DFT results

Task: estimate the r2SCAN result for NiInO₃(1 1 1) surface (Pnma, #62).
Answer: surface energy per unit area 1.51 J/m²

Q: What does r2SCAN give for Zr₄Co₂Cd₂In₃ (Pbam, #55)?
A: The enthalpy of formation is -0.27 eV per atom.

Q: What does r2SCAN give for Sc₁₂Ni₆Ge (Im-3, #204)?
A: The particle elongation (Gibbs–Wulff construction) is 1, the flatness of the equilibrium crystal shape is 1, the relative area of the most exposed facet family in the Wulff construction is 46 %, the Wulff-shape surface energy Σγ_hkl A_hkl/ΣA_hkl is 1.40 J/m², the E_f of a 5 nm nanoparticle is -0.208 eV per atom and the degree of sphericity of the equilibrium crystal habit is 0.98.

Task: estimate the r2SCAN result for a neutral C vacancy in Mo2AlC MAX phase (P63/mmc).
Answer: change in total cell magnetization due to one vacancy 0.00 Bohr magnetons

Task: estimate the r2SCAN result for Mo₄N₃ (Imm2, #44).
Answer: crystal density 9.23 g/cc, energy relative to competing phases 217 meV per atom, cohesive energy (E_coh) 5.52 eV per atom and DOS at the Fermi level 0.66 per eV per atom

Q: What does r2SCAN give for ordered Sn₀.₂₅Ge₀.₂₅Si₀.₅ (I-42d, #122)?
A: The crystal density is 4.26 g/cc, the energy relative to competing phases is 100 meV per atom and the cohesive energy (E_coh) is 4.01 eV per atom.

Task: estimate the r2SCAN result for CaY₃Ag₄ (P4/mmm, #123).
Answer: net spin moment 0.00 Bohr magnetons per atom

Task: estimate the r2SCAN+U result for Mg₂VO₃(10-12) surface (P-3m1, #164).
Answer: E_ads(H₂O) on a metal or metalloid ion -0.70 eV, E_ads(CO) on a metal or metalloid ion -1.23 eV and E_ads(CO) − E_ads(H₂O) on a metal or metalloid ion -0.53 eV